Computed values

With binary-encounter-Bethe (BEB) theory on G0W0 levels//ωB97X-D3(BJ), we obtain for gaseous GeH(NH2)2 (name: diamidohydridogermanium) (remark: this method missed its lab check) a σ_max (total electron-impact ionization) of 9.94 Å².

With DFT (r2SCAN), we obtain for an indium interstitial defect (Inᵢ) in iridium monosilicide (space group Pnma) (remark: not checked against measurements; it pushes an atom of Ir off its site) a dissolution energy of In, referenced to bulk In of 2.78 eV.

Calculations on a pair made of a vanadium substitutional on silicon and a phosphorus substitutional on silicon in 4H-silicon carbide (4H polytype, charge 0, spin 1, on the quasi-cubic site of Si and the quasi-cubic site of Si, about C1 symmetry, nucleus: Si with 4 C at 1.85 to 1.90 Å, 3.09 Å from the atom with the most spin) with PBEsol on HSE06 geometries yield an integrated spin magnetization in the atom's Voronoi volume of 0.013 electrons.

Calculations on adsorbed [Ir(acac)3] on the (100) surface of iridium (acac: acetylacetonate) with optB88-vdW//rev-vdW-DF2 (remark: the same calculation in rev-vdW-DF2 missed its lab check) yield an E_ad (negative = bound) of -3.13 eV and a reaction energy to form it from solid iridium and gaseous CH₄, H₂O and H₂ of 13.54 eV.

Calculations on the reaction O-H* + InEt3 → O-InEt2* + C2H6 (first ligand exchange) on amorphous InGaZnO4 with 6.9 OH per nm² (1.16 nm² cell) with r2SCAN+rVV10 (remark: one patch of a glass that a learned potential made) yield an In–O interatomic distance for the new bond in the product structure of 2.16 Å.

Calculations on an unsupported (110) slab of rutile TiO₂ (space group P42/mnm) containing 6 cation layers (2×1 cell, bare, 1 La on Ti sites and 1 F on O sites per 38 Å² cell, dopants in the outermost cation layer) with LDA on r2SCAN+rVV10 geometries (remark: not checked against measurements) yield a solution energy (taking up hexagonal La2O3 and HF and giving off rutile TiO2 and H2O) of -0.678 eV per La and a vacuum-level step change ΔΔE_vac (doped minus undoped, dopant side minus opposite side) of -2.56 eV.

With DFT (r2SCAN), we obtain for a free-standing 0.72 nm thick (110) film of ScAl (space group Pm-3m) (3 atomic layers) (remark: this method missed its lab check on elements' work functions) a work function of 4.00 eV.

With r2SCAN+rVV10, we obtain for a surface Zn atom (bonded to 4 O; 1.3 Å below the adsorbate-free surface's top heavy atom; one of 3 alike) beside intact adsorbed SiH2I2 on (0001) face of wurtzite-structure ZnO after hydroxylation, carrying 5.6 OH bridges per nm² (adsorbed at an areal density of 0.92/nm²) (remark: the slab has an unscreened polarization field; at best metastable, as a reacted form is lower; a bond of the surface opens) a shortest Zn-O bond distance of 1.96 Å and a longest Zn–O bond length of 2.11 Å.

With DFT (r2SCAN), we obtain for P at the Ta-terminated Cu(111)/B1-TaN(111) coincidence interface (interfacial solute density of one atom per 0.72 nm², 13:9 surface cells in coincidence at 13.9°, TaN side strained by -2.3% and -2.3%) (remark: not checked against measurements; an idealized interface, with no sites tried inside the TaN; the partner has distorted; the conductor would break within itself first) a free-surface segregation energy of a substitutional solute in bulk copper, segregated to the TaN fracture surface (negative if bound) of -2.75 eV.

With a mean-field microkinetic model on r2SCAN+rVV10//rev-vdW-DF2 (worse than guessing on published processes), we obtain for thermal ALD of CuAl2 on Al/Cu-terminated θ-CuAl2(101) from Cu(hfac)2, then Al(CH3CH(CH2)CH3)3 (doses: 10 Pa for 2 s then 100 Pa for 10 s, with 5 s purges, hfac: hexafluoroacetylacetonate) (remark: this model missed its lab check; the precursor already loosens a ligand as it lands; the model has no sink for the precursor's carbon, so any that stays limits growth; saturation is unsure, as dense layers rebuild the surface; no growth of CuAl2, with solid AlF3 favoured; that may be false, as this functional puts deposition too far uphill; the co-reactant alone keeps depositing its own metal) a net growth per cycle of aluminum at a deposition temperature of 100 °C of 0.00 atoms/nm² and a net growth per cycle of copper at a deposition temperature of 100 °C of 0.00 atoms/nm².

Calculations on an O atom (bonded to 4 In; 3.28 Å from the defect) at an O vacancy (charge +2; the missing O was bonded to 3 In; nearest metals In at 2.3 Å, In at 2.3 Å, In at 2.6 Å, In at 3.0 Å and In at 3.5 Å) in amorphous In2O3 with LAK on r2SCAN geometries (remark: such values missed their lab check; a learned potential made the glass; includes a lasting rearrangement of the glass) yield a NQCC C_Q for ¹⁷O of 1.94 MHz.

With PBE0-D3(BJ) on r2SCAN+rVV10 geometries, we obtain for one Xe atom in amorphous TiSi2O6 (at one cell's lowest site, centred 2.59 Å from the nearest atom of the undisturbed glass, closest contact Xe to O 2.99 Å) (remark: not checked against measurements; a learned potential made the glass; bonds of the glass change; counted from a lower form of the glass) an energy of solution from the gas phase (negative if energetically favourable) of 0.46 eV.